Simulation summary

- SrCuInS3 (Cmcm), neutral In-on-Sr antisite, 36-atom cell, from the pure elements: r2SCAN (remark: doubtful: it includes the strain energy of another functional's geometry) formation energy 4.38 eV